monoclinic PdNiAu2Sn6(010) (#14), 6.4 Å slab
functional: DFT (r2SCAN)
mean distance to the nearest neighbour: 2.610 Å
distance between the film's outermost nuclei: 5.216 Å
shortest distance between two atoms: 2.512 Å

Cu3Au-type Pt3In(311), 4.8 Å slab
functional: DFT (r2SCAN)
work function: 4.8 eV

monoclinic MgMnBi2S4Cl2(010) (#12), 7.7 Å slab
functional: N12-SX
remark: not the ground state
computed band gap: 2.4 eV

tetragonal YbRu2Si2(100) (#139), 6.2 Å slab
functional: DFT-PBEsol
surface energy: 2.3 J/m2

orthorhombic Sn3TeO4Br2 (#38)
functional: DFT (r2SCAN)
computed band gap: 1.4 eV

monoclinic ordered Na0.5Li0.5O (#8)
functional: DFT-PBEsol
bulk modulus: 61 GPa

Ba8RhAu4 (R-3m), In substituting for Au (site 1 of 2), 1 in 8
functional: DFT (r2SCAN)
substitution energy: 1.0 eV

SrPt3 (R-3m), neutral Sr vacancy (16-fold site), 36-atom cell, Pt-rich
functional: r2SCAN-L
remark: doubtful: it includes the strain energy of another functional's geometry
formation energy: 0.0 eV

orthorhombic Ba2Si (dibarium silicide) (#62), (010) face, 7.9 Å slab
functional: DFT-PBEsol
surface energy: 0.6 J/m2

tetragonal TlGaSe2 (thallium gallium diselenide) (#140), (100) face, 15.9 Å slab
functional: WC
ionization potential: 5.6 eV

monoclinic Rb4K2Fe2O5 (#8), In_Fe defect (site 1 of 2), substitution level 1/4
functional: DFT-PBEsol
computed gap between filled and empty levels: 0.338 eV

LaIrPtGa2 (Cmme), Co substituting for Pt, 1 in 6
functional: DFT-PBEsol
density of states within about 0.4 eV of the Fermi level: 0.550 states/eV per atom

tetragonal La5Ag4Cu (#123)
functional: r2SCAN+rVV10
volume: 26 Å³/atom

hexagonal Y3IrNi2Al3 (#189)
functional: hybrid DFT (HSE06)
density of states within about 0.2 eV of the Fermi level: 0.632 states/eV per atom

HgBiAs, (11-20)-oriented film, ~8 Å thick, outermost Hg replaced by Zn
functional: hybrid DFT (HSE06)
computed band gap: 0.4 eV

tetragonal LaRu2GeP(100) (#107), 6.2 Å slab
functional: DFT (LDA)
work function: 4.3 eV

tetragonal Nb14VSn (#123), neutral Vac_Nb defect (site 1 of 5), 32-atom supercell
functional: DFT (r2SCAN)
mean outward shift of the defect site's first shell of neighbours: -0.093 Å
largest shift of a host atom: 0.113 Å

orthorhombic La3PAs2(001) (#71), 12.9 Å slab
functional: hybrid DFT (HSE06)
remark: doubtful: this k-mesh is coarse for a metal
ionization potential: 3.6 eV

tetragonal ordered Sn0.4Si0.6 (#119), neutral V_Si defect (site 3 of 3), supercell size: 30 atoms, chemical potential limit: Si-rich
functional: PET-OMat-S (machine-learned potential)
formation energy: 1.4 eV

orthorhombic BaSnBi2(010) (#63), 12.3 Å slab
functional: DFT (r2SCAN)
density of states within about 0.2 eV of the Fermi level: 0.334 states/eV per atom

CaMn2NP, (100)-oriented film, ~7 Å thick, indexed on the ordered crystal's axes, outermost Mn replaced by Fe
functional: DFT-PBEsol
largest spin moment on one atom: 0.836 μB

trigonal Au2Cu2Sn3Bi (#156)
functional: DFT-PBEsol
lowest optical phonon at the zone centre (negative if imaginary): 43.94 cm⁻¹

Ca4Mg (P-421c), (001) surface, 7.7 Å film
functional: DFT-PBEsol
remark: doubtful: the k-mesh, or the interpolation on it, may be too coarse
work function: 2.7 eV

Fe5Al8 (I-43m), Be substituting for Fe (12-fold site), 1 in 10
functional: DFT (r2SCAN)
density of states within about 0.4 eV of the Fermi level: 0.408 states/eV per atom
spin polarisation near the Fermi level: -26.11 %
net spin moment of the cell: 15.14 μB
largest spin moment on one atom: 2.302 μB